Task: estimate the r2SCAN+rVV10 with HSE06 band edges result for I_i in TmOI [P4/nmm, #129] (remark: further charges may be stable; 4f levels left out).
Answer: transition level above valence band (+1/-1) 2.76 eV and transition level below conduction band (+1/-1) 1.51 eV

Task: estimate the r2SCAN with HSE06 band edges result for Ta_Ti in Ba3Ti2O7 [Fmm2, #42] (remark: further charges may be stable).
Answer: unpaired electrons (charge +1) 0.00 and unpaired electrons (charge 0) 1

Task: estimate the DFT-HSE06 result for Cl on Te's site next to In on Cd's site in zinc-blende CdTe [F-43m].
Answer: net spin moment (charge +2) 0 μB and net spin moment (charge 0) 0 μB

Q: What does DFT-HSE06 give for interstitial Ti in 2H-WSe2 [P63/mmc] (remark: further charges may be stable)?
A: The zero phonon line (hole capture at charge +1) is 1.10 eV, the relaxation energy (hole capture at charge +1) is 0.05 eV, the emission peak if radiative (hole capture at charge +1) is 1.05 eV and the emission width at 300 K (hole capture at charge +1) is 0.12 eV.

Task: estimate the r2SCAN+rVV10 with HSE06 band edges result for V_Se in ordered AgAlTe1.5Se0.5 [C2, #5] (under the most favorable growth conditions for the defect).
Answer: formation energy with Fermi level at valence band top (charge +2) 1.49 eV, formation energy with Fermi level at valence band top (charge +1) 2.66 eV, formation energy with Fermi level at valence band top (charge 0) 1.88 eV, formation energy with Fermi level at valence band top (charge -1) 3.36 eV and formation energy with Fermi level at valence band top (charge -2) 5.27 eV

Q: What does DFT-r2SCAN give for the dilute limit of Pd doping in Sr2RhO4 [I4_1/acd, #142] (remark: it replaces Rh)?
A: The heat of solution at saturation is 0.45 eV and the change of volume is 1.0 Å³ per solute atom.

Q: What does DFT-HSE06 give for Ca vacancy in Ca3SbBO3 [P63/mmc] (site 4f at 1/3 2/3 0.61) (remark: further charges may be stable)?
A: The transition level above valence band (-1/-2) is 0.71 eV and the transition level below conduction band (-1/-2) is 2.19 eV.

Task: estimate the r2SCAN on a learned potential's paths result for bismuth vacancy diffusion in Bi2O3 [P-42_1c, #114] (ion charge: 3, path: the easiest).
Answer: migration barrier 0.92 eV

Q: What does DFT-r2SCAN give for an ordered Ba0.8Sr0.2SnO3(001) slab [P4/mmm, #123] (top layer SnO2, then BaO, SnO2, BaO, SnO2 and SrO, from the bulk band edges)?
A: The ionization energy is 5.89 eV.

Q: What does DFT-r2SCAN give for a perovskite SmNiO3(100) slab [Pnma, #62] (top layer 2 O, then Sm)?
A: The outer atoms move out from slab middle (O) is -0.18 Å.

Q: What does r2SCAN with HSE06 band edges give for H_i in BeZnSn2As4 [I-4, #82] (under the most favorable growth conditions for the defect)?
A: The formation energy with Fermi level in mid gap is 1.78 eV.

Q: What does DFT-r2SCAN give for a Ca2Ti3O8(31-1) slab [C2/m, #12] (top layer 2 O, then Ti, from the bulk band edges)?
A: The ionization energy is 6.83 eV.

Task: estimate the DFT-r2SCAN result for a B1 MgS(210) slab (top layer MgS, then MgS, from the bulk band edges).
Answer: ionization energy 5.74 eV

Task: estimate the r2SCAN+rVV10 result for a C28H22CuN8O6(010) slab [P-1, #2] (top layer a half layer of H, then H).
Answer: tensile surface stress averaged over directions -0.2 N/m

Q: What does DFT-HSE06 give for a Sr6Se5S(10-1) slab [C2/m, #12] (top layer Sr6Se5S, then Sr6Se5S, from the bulk band edges)?
A: The ionization energy is 5.06 eV.

Task: estimate the DFT-r2SCAN result for an YIr3Ga2(11-21) slab [P6/mmm, #191] (top layer a half layer of Ir, then YIr2Ga2).
Answer: surface energy 1.66 J/m2

Task: estimate the r2SCAN+rVV10 with HSE06 band edges result for Mg_i in Mg2ZnTe3 [Cc, #9].
Answer: unpaired electrons (charge +2) 0.00, unpaired electrons (charge +1) 1 and unpaired electrons (charge 0) 0.00

Task: estimate the DFT-HSE06 result for the (101) surface of Bi3AsTe3 [P21/m] (ending in Bi over AsTe3, from the bulk band edges).
Answer: electron affinity 4.45 eV

Task: estimate the DFT-r2SCAN result for a Ca3In2P4(110) slab [Pnnm, #58] (top layer P, then In, Ca and P, from the bulk band edges).
Answer: electron affinity 3.39 eV

Q: What does DFT-HSE06 give for a nearest-neighbor Be_Ga–Ga_Sb pair in zinc-blende GaSb (remark: shallow levels aren't counted)?
A: The highest stable charge is -1 e and the lowest stable charge is -3 e.

Q: What does r2SCAN with HSE06 band edges give for Te_As in clinosafflorite (CoAs2) (Wyckoff 4e, fractional coordinates (0.35, 0.63, 0.13), defect formation energy minimized over allowed chemical potentials)?
A: The formation energy with Fermi level in mid gap is 0.10 eV.

Q: What does DFT-HSE06 give for N_O in xenotime ErPO4 (remark: 4f levels left out)?
A: The transition level above valence band (+1/0) is 1.36 eV, the transition level below conduction band (+1/0) is 6.72 eV, the transition level above valence band (0/-1) is 2.85 eV and the transition level below conduction band (0/-1) is 5.24 eV.

Q: What does r2SCAN with HSE06 band edges give for Cu vacancy in Cu6SnWSe8 [F-43m] (in the growth that favours it most)?
A: The formation energy with Fermi level at valence band top (charge 0) is 0.81 eV and the formation energy with Fermi level at valence band top (charge -1) is 0.95 eV.

Task: estimate the DD-RSH-CAM result for Zr on Er's site in NdEr3S6 [P21/m] (site 2e at 0.68 0.25 0.0) (remark: further charges may be stable; 4f levels left out).
Answer: transition level above valence band (+1/0) 2.07 eV and transition level below conduction band (+1/0) 0.04 eV

Q: What does DFT-HSE06 give for a Na2MnGeO4(011) slab [Pc, #7] (top layer a half layer of Na, then O, from the bulk band edges)?
A: The ionization energy is 5.69 eV.

Task: estimate the DFT-r2SCAN result for a random substitutional alloy of CoGa0.233Zr0.767 [Pm-3m, #221].
Answer: mixing energy -10.2 meV/atom, interaction parameter -0.114 eV per shared site, net spin moment 0.40 μB/atom, density 7.83 g/cm³ and volume above Vegard's law 0.7 %

Q: What does DFT-r2SCAN give for a CdCN2(10-14) slab [R-3m, #166] (top layer N, then CdC, from the bulk band edges)?
A: The electron affinity is 2.84 eV.

Q: What does DFT-r2SCAN give for the (11-1) surface of CuAlTeSe [Cc] (ending in Te over Al, Te and Al, from the bulk band edges)?
A: The ionization energy is 5.16 eV.

Task: estimate the r2SCAN with HSE06 band edges result for V_As in ordered ZnSiSb0.5As1.5 [C2, #5] (Wyckoff position 4c at (0.25, 0.27, 0.74), growth conditions giving the defect its lowest formation energy) (remark: further charges may be stable).
Answer: formation energy with Fermi level in mid gap 2.11 eV

Q: What does r2SCAN with HSE06 band edges give for V_C in ScAlCO [P6_3mc, #186] (under the most favorable growth conditions for the defect) (remark: further charges may be stable)?
A: The formation energy with Fermi level in mid gap is 1.42 eV.

Q: What does r2SCAN+rVV10 with HSE06 band edges give for V_As in K2GeAs2 [Ibam, #72] (under the most favorable growth conditions for the defect)?
A: The formation energy with Fermi level in mid gap is 1.12 eV.

Q: What does r2SCAN with HSE06 band edges give for Sb on Te's site in Y6TeO12 [R-3] (in the growth that favours it most) (remark: further charges may be stable)?
A: The formation energy with Fermi level at valence band top (charge +1) is 1.60 eV, the formation energy with Fermi level at valence band top (charge 0) is 0.94 eV and the formation energy with Fermi level at valence band top (charge -1) is 2.02 eV.